Calculated properties

| Crystal | Symmetry | Functional | Result |
|---|---|---|---|
| In6AlAs7 | R3m, No. 160 | PET-MAD-S 1.6+D3(BJ) (machine-learned potential) | lowest optical-branch frequency at the BZ center (negative for an imaginary mode) 24.73 cm⁻¹ |
| NbWMo2 | Fm-3m, No. 225 | DFT (PBE) | lowest optical-branch frequency at the BZ center (negative for an imaginary mode) 181.9 cm⁻¹ |
| LuInGa2O6 | P-3m1, No. 164 | DFT (PBEsol) | lowest optical-branch frequency at the BZ center (negative for an imaginary mode) 77.93 cm⁻¹; average high-frequency dielectric constant 4.363; mean long-wavelength refractive index 2.089; optical anisotropy Δn (ne − no) -0.005 |
| GeSb4Se4 | P-3m1 | DFT-LDA | lowest optical-branch frequency at the BZ center (negative for an imaginary mode) 28.21 cm⁻¹ |
| HfZrO4 | P-4m2 | optB86b-vdW | lowest optical-branch frequency at the BZ center (negative for an imaginary mode) 89.87 cm⁻¹ |
| TiWCSi | R3m, No. 160 | PET-OMat-S (machine-learned potential) | lowest optical-branch frequency at the BZ center (negative for an imaginary mode) 123.7 cm⁻¹ |
| PbZnSeTe | R3m, No. 160 | vdW-DF | lowest optical-branch frequency at the BZ center (negative for an imaginary mode) 22.77 cm⁻¹ |
| AlVO3 | Pm-3m, No. 221 | PET-OMat-S (machine-learned potential) | lowest optical-branch frequency at the BZ center (negative for an imaginary mode) -275.0 cm⁻¹ |